First-principles data

formula  functional  remark  reaction energy relative to isolated adsorbed species, without coadsorbate interactions [eV]
the reaction Al(CH3CH(CH2)CH3)2(EtCp)* → Al(CH3CH(CH2)CH3)(EtCp)* + CH3CH(CH2)CH3* on Al-terminated RuAl(100)  rev-vdW-DF2  this method puts whole depositions too far uphill  -0.02